Computed values

lutetium copper germanide LuCuGe (P63/mmc, no. 194); r2SCAN+SOC; enthalpy of formation -0.70 eV atom⁻¹
CoNiSn4 intermetallic (R-3m, no. 166); r2SCAN+rVV10; enthalpy of formation -0.10 eV atom⁻¹
magnesium copper boride Mg2Cu6B (Fm-3m, no. 225); DFT-PBEsol; enthalpy of formation 0.01 eV atom⁻¹
Nb6CuAg3 intermetallic (Amm2, no. 38); DFT (r2SCAN); enthalpy of formation 0.11 eV atom⁻¹
sodium scandium sulfide NaScS2 (P-3m1, no. 164); hybrid DFT (HSE06) (remark: doubtful: it includes the strain energy of another functional's geometry); enthalpy of formation -1.90 eV atom⁻¹
iron iridium silicide FeIrSi8 (Cmmm, no. 65); hybrid DFT (HSE06); enthalpy of formation -0.09 eV atom⁻¹
LaYCu2O2Te2 (P4mm, no. 99); WC (remark: doubtful: it includes the strain energy of another functional's geometry); enthalpy of formation -1.89 eV atom⁻¹
hafnium arsenide HfAs2 (P4/nmm, no. 129); hybrid DFT (HSE06); enthalpy of formation -0.85 eV atom⁻¹
ordered ZrHf0.5Ti1.5O (Imm2, no. 44); vdW-DF2; enthalpy of formation -1.49 eV atom⁻¹
scandium arsenide Sc2As (P4/nmm, no. 129); RPA@r2SCAN; enthalpy of formation -1.03 eV atom⁻¹
ordered Y2In0.5Ga1.5Se (Pm, no. 6); DFT-PBEsol; enthalpy of formation -1.15 eV atom⁻¹
MgGa2SeS2Te (P1, no. 1); SevenNet-0 (machine-learned potential); enthalpy of formation -0.78 eV atom⁻¹
SnGeIn2S5 (R3m); optB88-vdW; enthalpy of formation -0.65 eV atom⁻¹
tantalum niobium silicide Ta2NbSi (Ama2, no. 40); DFT (LDA) (remark: doubtful: it includes the strain energy of another functional's geometry); enthalpy of formation -0.33 eV atom⁻¹
Na3SbS2Se2 (Fmm2, no. 42); DFT (r2SCAN); enthalpy of formation -0.92 eV atom⁻¹
yttrium bismuth oxide YBiO4 (P2/c, no. 13); DFT (r2SCAN); enthalpy of formation -2.21 eV atom⁻¹
barium copper oxide Ba2CuO3 (Immm, no. 71); DFT-PBEsol; enthalpy of formation -2.05 eV atom⁻¹
cinnabar-type HgSe (P3221, no. 154); PET-MAD-S 1.6+D3(BJ) (machine-learned potential); enthalpy of formation -0.26 eV atom⁻¹ [measured: HgSe (cubic, F-43m): formation enthalpy = -59 kJ/mol]
Zr4In2BN (P-3m1, no. 164); r2SCAN+rVV10; enthalpy of formation -0.92 eV atom⁻¹
ordered MoSe1.5Te0.5 (P-6m2, no. 187); r2SCAN+D3(BJ); enthalpy of formation -0.62 eV atom⁻¹
iron nickel zinc nitride FeNi2ZnN (P4/mmm, no. 123); DFT-PBEsol; enthalpy of formation -0.21 eV atom⁻¹
AgTaO3 (R-3); BLYP (remark: doubtful: it includes the strain energy of another functional's geometry); enthalpy of formation -2.17 eV atom⁻¹
TiWSSe3 (P3m1); DFT (r2SCAN) (remark: doubtful: it includes the strain energy of another functional's geometry); enthalpy of formation -0.85 eV atom⁻¹
magnesium zinc oxide MgZn6O7 (Imm2, no. 44); TM (remark: doubtful: it includes the strain energy of another functional's geometry); enthalpy of formation -1.60 eV atom⁻¹